r2SCAN+rVV10 run on SnHfS₃ (P2₁/m, No. 11) finished: mean Bader basin volume (Hf) = 12.5 Å³, mean Bader basin volume (Sn) = 22.7 Å³, mean Bader basin volume (S) = 28.1 Å³